According to r2SCAN, Al2InGa2P3As2 [Cm, No. 8] (remark: doubtful: it includes the strain energy of another functional's geometry) has an enthalpy of mixing ΔH_mix from the Cm end members In3Ga2P3As2 and Al3Ga2P3As2 of 5.266 meV per atom.
According to PBE+D3(BJ), AlIn2Ga2P3As2 [Cm, No. 8] (remark: doubtful: it includes the strain energy of another functional's geometry) has an enthalpy of mixing ΔH_mix from the Cm end members In3Ga2P3As2 and Al3Ga2P3As2 of 4.804 meV per atom.